Simulation summary

zincblende SiGe, substitutional Ag impurity at the Si site (Ag_Si), an ordered alloy, charge +1, spin 1, about Cs symmetry, nucleus: Ag with 4 Ge at 2.52 to 2.58 Å, part of the defect, 2.52 Å from the atom with the most spin by r2SCAN on HSE06 geometries (remark: transition-metal guests' couplings missed their lab check; the orbital term is left out, and may be large) -> axial ¹⁰⁷Ag hyperfine coupling b (A∥ = a + 2b) 6.67 MHz